Q: What does PBEsol give for cerium (Ce) (space group Im-3m, cubic)?
A: The calculated bandgap is 0.00 eV.
Measurements on Ce (γ, cubic) find a band gap of 0 eV (metallic, no gap).

Task: estimate the SCAN result for Cd5S2Se2Te (space group I4mm, tetragonal).
Answer: near-Fermi-level density of states (DOS, window half-width ≈ 0.2 eV) 0.087 states/eV per atom

Task: estimate the PBEsol result for rock-salt SnSe (space group Fm-3m) (remark: doubtful; without LO-TO splitting).
Answer: maximum zone-center phonon frequency (no LO-TO splitting) 38 1/cm

Task: estimate the PBEsol result for Ni2PAs (space group C2/m) (at 8 GPa).
Answer: volume 12.5 Å^3/atom

Task: estimate the PBE+U result for tin dioxide (SnO2) (space group P3221, trigonal).
Answer: C11 13.02 GPa, C12 13.34 GPa, C13 8.93 GPa, C33 40.29 GPa and C44 1.52 GPa

Task: estimate the r2SCAN+D3(BJ) result for In4GaAlP6 (space group Cm) (+1.12% shear strain between [001] and [010]).
Answer: E(ε) − E(0) 0.242 meV atom⁻¹ and σ_shear 0.295 GPa

Q: What does PBE give for Mn4LaRbAs4 (space group C2/m, monoclinic)?
A: The shortest La–neighbor distance in the first coordination shell is 3.234 Å and the maximum distance from La to its first-shell neighbors is 4.051 Å.

Task: estimate the PBEsol result for HfZrO4 (space group P-4m2, tetragonal).
Answer: volume 11.0 Å^3/atom